First-principles data

We ran r2SCAN on SrAlSi in P-6m2 and found that its 300 K lattice-scattering resistivity in the basal plane is 43.39 μΩ·cm, its ρph(300 K) along c is 117.3 μΩ·cm, its electron-phonon coupling constant λ is 0.808 and its conduction-electron mean free path at 300 K is 3.823 nm. When alpha-AlF3 in R-3c is calculated with GW (G0W0@PBE), the computed band gap is 12.54 eV. Measurements on it find a band gap of 11.0 eV (approximate value).